Dy$_3$Rh$_2$PdBi$_3$ (P$\bar{6}$2m) by DFT-r2SCAN => density 11.66 g/cm^3, energy relative to the most stable decomposition products 83 meV per atom, density of states at the Fermi level 0.48 per eV per atom
LiTc$_3$Pd$_2$ (P$\bar{6}$m2) by DFT-r2SCAN => density 10.02 g/cm^3, energy relative to the most stable decomposition products 109 meV per atom, cohesive energy per atom 4.85 eV/atom, density of states at the Fermi level 0.85 per eV per atom